Simulation summary

crystal & case & theory & remark & thermodynamic threshold (T = 0 K) [eV] \\
\hline
the gas-phase dissociative ionization e⁻ + Ru(CO)3(tBu-dad) → Ru(CO)3⁺ + tBu-dad + 2 e⁻ & tBu-dad: 1,4-di-tert-butyl-1,4-diazabutadiene & r2SCAN-D4//ωB97X-D3(BJ) & not checked against measurements & 10.64 \\
the gas-phase dissociative ionization e⁻ + BCl(AsH3) → BCl + AsH3⁺ + 2 e⁻ & - & B2GP-PLYP-D3(BJ)//ωB97X-D3(BJ) & not checked against measurements; the neutral has a lower form & 9.70 \\
dissociation of an isolated BBr3 molecule into BBr2 and Br⁻ upon capture of a free electron & - & PBE0-D3(BJ)//ωB97X-D3(BJ) & not checked against measurements & 0.93 \\
gas-phase dissociative electron attachment e⁻ + AlHMeCl → AlMeCl⁻ + H & - & ωB97M-V//ωB97X-D3(BJ) & not checked against measurements & 2.04 \\
process AlH(PH3)(g) + e⁻ → Al(PH3)(g) + H⁺(g) + 2e⁻ & - & CCSD(T)//ωB97X-D3(BJ) & not checked against measurements & 16.61 \\
gas-phase dissociative ionization e⁻ + TiCpMe → TiMe⁺ + Cp + 2 e⁻ & - & PBE0-D3(BJ)//ωB97X-D3(BJ) & not checked against measurements & 10.65 \\
gas-phase dissociative electron attachment e⁻ + As(OMe) → As + OCH3⁻ & - & PBE0-D3(BJ)//ωB97X-D3(BJ) & not checked against measurements & 1.25 \\
the gas-phase dissociative electron attachment e⁻ + HfF4(NH3) → HfF3(NH3) + F⁻ & - & PBE0-D3(BJ)//ωB97X-D3(BJ) & not checked against measurements & 3.64 \\
gas-phase DEA reaction HfOF + e⁻ → HfF⁻ + O & - & r2SCAN-D4//ωB97X-D3(BJ) & not checked against measurements & 7.36 \\
ion-pair production in the gas phase (e + AlF2Br → AlF2⁺ + Br⁻ + e) & - & CCSD(T)//ωB97X-D3(BJ) & not checked against measurements & 9.65 \\
gas-phase ion-pair formation e⁻ + Si(NMe2)2(OEt) → Si(NMe2)2⁺ + OEt⁻ + e⁻ & - & ωB97M-V//ωB97X-D3(BJ) & not checked against measurements & 8.73 \\
the gas-phase dissociative electron attachment e⁻ + TeEtCl → TeCl⁻ + C2H5 & - & PBE0-D3(BJ)//ωB97X-D3(BJ) & not checked against measurements & -0.12 \\